DFT results

At the GLLB-SC level, Zn2Ge3O8 (P4332) shows a calculated energy gap at the GLLB-SC level of 4.95 eV.

At the r2SCAN+rVV10 level, the ruthenium indium gallium antimonide RuIn15Ga16Sb32 (C2) (remark: the magnetic order is undecided) shows a largest local moment of 0.47 μB, a saturation magnetization of 0.00 T and a magnetic energy difference ΔE = E_other − E_FM (lowest-energy other order) of -3 meV per magnetic atom.

At the r2SCAN, from the Fermi surface level, SrCdAl3 intermetallic (I4mm) shows an average plasma frequency of 4.37 eV.

According to DFT (r2SCAN), olivine-type cadmium orthogermanate has a density ρ of 6.24 g cm⁻³, a signed distance to the hull of all other phases (positive above) of -33 meV per atom and a cohesion energy of 4.05 eV per atom. Measurements on Cd2GeO4 (Pnma) find a density of 6.4 g/cm³ (olivine, direct density measurement).

At the DFT (r2SCAN) level, a CrB-type tungsten monoboride(150) slab shows a γ_surf of 2.78 J m⁻².

At the r2SCAN+U level, the (110) face of gadolinium bismuth chromium oxide GdBiCr2O8 (Imm2) shows a γ_surf of 0.52 J m⁻².

At the r2SCAN+rVV10 level, ilmenite-type CuVO3 (R-3) shows a density ρ of 5.53 g cm⁻³, a signed distance to the hull of all other phases (positive above) of -21 meV per atom and a cohesion energy of 5.49 eV per atom.

According to DFT (r2SCAN), the platinum gallium silicide Pt5GaSi (P4/mmm) has a G-modulus of 83 GPa and an E-modulus of 222 GPa.